an anatase-phase TiO₂/GeO₂ superlattice with (001) interfaces (period of 2 and 1 cation planes, stress-free, C2/c, ideal anatase frame with a ≤ b, single domain, 0 K, clamped cell) was studied in r²SCAN+rVV10 with PBEsol's Born charges and ε∞ (remark: this method missed its lab check), where its relative permittivity perpendicular to the layers, evaluated between ±1 MV/cm equals 15.7, its induced polarization P_ind (1 MV/cm, E ⊥ layers) equals 1.30 μC/cm² and its capacitive energy density with an electric field of 1 MV/cm across the layers equals 0.65 J/cm³.
Within RPBE on r²SCAN geometries, Zn on N's site in Ti2CN [I41/amd] (an ordered alloy) (remark: not checked against measurements) is found to have a dissolution energy of Zn with bulk Zn and N₂ as reference states of 5.67 eV.
A Ga atom (bonded to 4 O; 3.99 Å from the defect) at an O vacancy holding one H (charge -1; as H on metal; the missing O was bonded to 2 Ga and 2 Zn; nearest metals Ga at 1.1 Å, Ga at 1.7 Å, Zn at 2.3 Å, Zn at 2.4 Å and Zn at 3.5 Å) in non-crystalline Ga-Zn oxide of metal composition Ga:Zn = 1:1 was studied in HSE06 on r²SCAN geometries (remark: such values missed their lab check; a learned potential made the glass; metals trap two of the electrons), where its ⁷¹Ga quadrupole coupling C_Q (eQV_zz/h) equals 21.1 MHz.
Ga on Al's site near the interface of amorphous Al2O3 on amorphous InGaZnO4 (0.4 Å into the amorphous Al2O3 from interface 2, at a site bonded to 4 O) was studied in DFT-HSE06 (remark: one site in one model; shallow levels aren't counted), where its only stable charge state within the gap of amorphous InGaZnO₄ equals 0.00 e.